Calculated properties

CdI2-type silicon disulfide (P-3m1), +2.25% axial strain in the [11-20] direction / r2SCAN+D3(BJ) / length of lattice vector a 3.279 Å / lattice parameter c 5.818 Å / crystallographic density D_x 2.789 g cm⁻³ / mean NN distance 2.284 Å / distance from sulfur to the closest atom in its first coordination shell 2.284 Å / largest S–ligand distance in the first coordination shell 2.322 Å [experiment: unstrained SiS2 (Ibam): density = 2020 kg/m³ (298 K)]
MgNb2B6 (P6/mmm) / r2SCAN meta-GGA / length of lattice vector a 5.330 Å / lattice parameter c 3.357 Å / crystallographic density D_x 5.528 g cm⁻³ / mean NN distance 1.995 Å